Simulation summary

DFT-HSE06 predicts that a (110) film of Sr4Mg3Ag (about 11 Å thick (on the ordered crystal's own axes)) has a work function of 2.75 eV.
DFT-r2SCAN predicts that a (010) slab of IrCuB (iridium copper boride) in Fdd2 (film thickness 9.9 Å) has a work function of 5.28 eV.
vdW-DF2 predicts that a (110) slab of Sc-Rh-In compound Sc₄Rh₅In in P4/mmm (film thickness 9.1 Å) has a work function of 4.40 eV.
HSEsol predicts that a (010) slab of Ca-Ni-Ga compound Ca₃Ni₂Ga₃ in C2/m (film thickness 4.1 Å) has a work function of 2.47 eV.